{"compound": "zinc blende SnC", "space_group": "F-43m", "method": "SevenNet-l3i5 (machine-learned potential)", "incompressibility [GPa]": 129}